1. trigonal In₄Sc₂O₉ (P3̄c1, No. 165): r2SCAN D_calc 6.19 g/cc, cohesive energy per atom 5.37 eV per atom